Computed values

a-Sb35Ge15Se50 by r²SCAN with HSE06's shift (remark: a learned potential made the glass) -> n at 1550 nm 3.812
amorphous As7Ge7S43Te43 by r²SCAN with HSE06's shift (remark: a learned potential made the glass) -> n at 1550 nm 3.400
amorphous 58.7SiO2–28.6Al2O3–12.7Y2O3 (mol%) by hybrid DFT (HSE06) (remark: a learned potential made the glass) -> calculated E_g including tail states 5.49 eV
a-Ge15S85 by hybrid DFT (HSE06) (remark: a learned potential made the glass) -> calculated electronic gap not counting tail states 3.26 eV
a-H42N27Si20C11 (2.480 g/cm3) by r²SCAN with HSE06's shift (remark: a learned potential made the glass; this method failed a lab check: refractive index) -> n at 633 nm 1.985
amorphous 60.6SiO2–21.2La2O3–18.2TiO2 (mol%) by r²SCAN with HSE06's shift (remark: a learned potential made the glass) -> calculated Tauc gap energy E_T 4.80 eV, n at 633 nm 1.821
a-Si14Ge8Te42S36 by r²SCAN with HSE06's shift (remark: a learned potential made the glass) -> n at 1550 nm 2.997
amorphous 53.8Al2O3–27.7TiO2–18.5ZrO2 (mol%) by r²SCAN+rVV10 (remark: a learned potential made the glass) -> density 3.680 g/cm³, elastic modulus 151 GPa, mean cation coordination number 5.04, average bond length 1.884 Å, formation energy -3.29 eV/atom